Calculated properties

TASK on r2SCAN geometries gives SnO2 (P42/mnm) doped on the Sn site at an atomic ratio Sb/(Sb + Sn) = 2.08% (5.7×10²⁰ cm⁻³) (neutral dopants in a periodic supercell, undoped r2SCAN lattice parameters, without SOC) (remark: not checked against measurements) a band velocity renormalization v/v_undoped at the Fermi surface (corrected for Brillouin-zone folding) of 0.99, a spectral weight retained by the unfolded band at EF of 93 %, a Sb-projected weight of the band at EF of 5.8 % and a pre-doping band weight on the replaced atom at EF of 1.2 %.
HSE06 on r2SCAN geometries predicts that SnO2 (P42/mnm) doped on the O site at an atomic ratio Cl/(Cl + O) = 1.56% (8.6×10²⁰ cm⁻³) (periodic neutral dopants on C2v sites, pristine r2SCAN cell, no SOC) (remark: not checked against measurements; another form is close in energy, and other methods may prefer it) has a band velocity renormalization v/v_undoped at the Fermi surface (corrected for Brillouin-zone folding) of 1.01, a spectral weight retained by the unfolded band at EF of 98 %, a Cl-projected weight of the band at EF of 0.9 % and a pre-doping band weight on the replaced atom at EF of 0.7 %.
LAK on r2SCAN geometries predicts that Cl-doped In2O3 (Ia-3, 4.17% of O sites substituted, 1.9×10²¹ cm⁻³) (neutral dopants in a periodic supercell, undoped r2SCAN lattice parameters, without SOC) (remark: not checked against measurements) has a band velocity renormalization v/v_undoped at the Fermi surface (corrected for Brillouin-zone folding) of 0.99, a spectral weight retained by the unfolded band at EF of 96 %, a Cl-projected weight of the band at EF of 1.8 % and a pre-doping band weight on the replaced atom at EF of 1.9 %.
DFT-r2SCAN gives the F-43m SiGe host with phosphorus incorporated at 3.7% of the silicon lattice positions (8.7×10²⁰ cm⁻³) (ordered alloy, periodically repeated neutral dopants, lattice constants fixed at the undoped r2SCAN values, no SOC) (remark: not checked against measurements) a band velocity renormalization v/v_undoped at the Fermi surface (corrected for Brillouin-zone folding) of 0.96, a spectral weight retained by the unfolded band at EF of 94 %, a P-projected weight of the band at EF of 6.4 % and a pre-doping band weight on the replaced atom at EF of 1.7 %.
DFT-r2SCAN gives 4H-SiC (P63mc) at a substitutional Al doping level of 7.6×10²⁰/cm³ (1.56% of C lattice sites) (neutral dopants periodically arranged on hexagonal sites (4 Si neighbors, symmetry 3m), undoped lattice constants from r2SCAN, SOC omitted) (remark: not checked against measurements; another form is close in energy, and other methods may prefer it) a band velocity relative to the undoped band's (corrected for the array's band folding, valence band, at the level that one hole per dopant would reach) of 0.92, a percentage of spectral weight left in the unfolded valence band at the level reached if each dopant contributed one hole of 80 %, a share of the band on Al (valence band, at the level that one hole per dopant would reach) of 0.3 % and a share of the band on the replaced atom before doping (valence band, at the level that one hole per dopant would reach) of 1.2 %.
DFT-r2SCAN predicts that 4H-SiC (P63mc) at a substitutional Sn doping level of 3.8×10²⁰/cm³ (0.781% of Si lattice sites) (neutral dopants periodically arranged on hexagonal sites (4 C neighbors, symmetry 3m), undoped lattice constants from r2SCAN, SOC omitted) (remark: not checked against measurements; another form is close in energy, and other methods may prefer it) has a relative conduction band velocity at EF assuming one electron per dopant (doped over undoped, with the dopant-array band-folding correction) of 0.99, an unfolded conduction-band spectral weight at the Fermi level expected for one electron per dopant of 98 %, a fraction of conduction-band weight on tin at the level one electron per dopant would fill to of 0.6 % and a projected weight of the undoped conduction band on the atom to be replaced, at the level one electron per dopant would reach of 0.6 %.
DFT-r2SCAN predicts that GaN (P63mc) with Te on 2.78% of the N sites (1.2×10²¹ cm⁻³) (periodic array of neutral dopants, at the undoped r2SCAN lattice, no spin-orbit coupling) (remark: not checked against measurements) has a band velocity renormalization v/v_undoped at the Fermi surface (corrected for Brillouin-zone folding) of 0.97, a spectral weight retained by the unfolded band at EF of 86 %, a Te-projected weight of the band at EF of 0.6 % and a pre-doping band weight on the replaced atom at EF of 1.8 %.
LAK on r2SCAN+rVV10 geometries gives 2H-MoSe2 (P63/mmc) with As on 1% of the Se sites (3.2×10²⁰ cm⁻³) (bulk layered crystal, periodic array of neutral dopants, at the undoped r2SCAN+rVV10 lattice, no spin-orbit coupling) (remark: not checked against measurements) a band velocity renormalization v/v_undoped at the Fermi surface (corrected for Brillouin-zone folding) of 0.95, a spectral weight retained by the unfolded band at EF of 81 %, an As-projected weight of the band at EF of 3.4 % and a pre-doping band weight on the replaced atom at EF of 0.3 %.
DFT-r2SCAN gives the F-43m InP host with bismuth incorporated at 1.56% of the phosphorus lattice positions (3.1×10²⁰ cm⁻³) (neutral dopant repeated periodically, cell clamped at the dopant-free r2SCAN+rVV10 lattice, SO coupling ignored) (remark: not checked against measurements) a relative conduction band velocity at EF assuming one electron per dopant (doped over undoped, with the dopant-array band-folding correction) of 1.01, an unfolded conduction-band spectral weight at the Fermi level expected for one electron per dopant of 98 %, a fraction of conduction-band weight on bismuth at the level one electron per dopant would fill to of 0.3 % and a projected weight of the undoped conduction band on the atom to be replaced, at the level one electron per dopant would reach of 0.6 %.
DFT-r2SCAN predicts that GaAs (space group F-43m) doped with Ge to 1.4×10²¹ cm⁻³ (6.25% substitution of Ga) (neutral dopants in a periodic supercell, undoped r2SCAN lattice parameters, without SOC) (remark: not checked against measurements; the band is ill-defined at some k-points; the mass is rough, as the band is strongly mixed) has a band velocity renormalization v/v_undoped at the Fermi surface (corrected for Brillouin-zone folding) of 0.97.
TASK on r2SCAN geometries predicts that zinc-blende SiC (3C, F-43m) containing 4.5×10²⁰ Bi atoms/cm³ in place of 0.926% of the Si atoms (neutral dopants in a periodic supercell, undoped r2SCAN lattice parameters, without SOC) (remark: not checked against measurements) has a band velocity renormalization v/v_undoped at the Fermi surface (corrected for Brillouin-zone folding) of 0.99, a spectral weight retained by the unfolded band at EF of 99 %, a Bi-projected weight of the band at EF of 1.8 % and a pre-doping band weight on the replaced atom at EF of 0.6 %.
TASK on r2SCAN geometries predicts that Si3Ge:C (P-4m2, [C] = 7.5×10²⁰ cm⁻³, 2.08% of Si sites) (ordered alloy, periodic array of neutral dopants, site beside 4 Si, at the undoped r2SCAN lattice, site symmetry -42m, no spin-orbit coupling) (remark: not checked against measurements; another form is close in energy, and other methods may prefer it) has a relative conduction band velocity at EF assuming one electron per dopant (doped over undoped, with the dopant-array band-folding correction) of 0.95, an unfolded conduction-band spectral weight at the Fermi level expected for one electron per dopant of 93 %, a fraction of conduction-band weight on carbon at the level one electron per dopant would fill to of 1.8 % and a projected weight of the undoped conduction band on the atom to be replaced, at the level one electron per dopant would reach of 1.6 %.